Simulation summary

reaction Me-amd* → CH3NC(CH2)NCH3* + H* on Si-terminated MnP-type RhSi(011) (axes b < a < c), Me-amd: N,N'-dimethylacetamidinate; r2SCAN+rVV10//rev-vdW-DF2 (remark: the same calculation in rev-vdW-DF2 missed its lab check); reaction barrier measured from the adsorbed reactant 1.25 eV
gaseous TaF4(NH2), name: amidotetrafluorotantalum; ωB97M-V//ωB97X-D3(BJ) (remark: not checked against measurements); ionisation energy (vertical) 11.34 eV; adiabatic ionization energy 10.02 eV; EA (vertical) 0.29 eV; adiabatic electron affinity EA_ad 0.81 eV; anion vertical electron detachment energy (VEDE) 1.48 eV
monoclinic hafnium oxide (P2_1/c, monoclinic), K replacing Hf; hybrid DFT (HSE06); shortest K–O bond length, q = +1 2.32 Å; K off-site displacement, q = +1 0.94 Å; shortest K–O bond length, q = 0 2.29 Å; K off-site displacement, q = 0 0.22 Å; shortest K–O bond length, q = -1 2.30 Å; K off-site displacement, q = -1 0.20 Å
gas-phase ion-pair formation e⁻ + Mo(allyl)3 → Mo(allyl)2⁺ + allyl⁻ + e⁻; PBE0-D3(BJ)//ωB97X-D3(BJ) (remark: not checked against measurements); thermodynamic energy threshold E_thr at 0 K 8.34 eV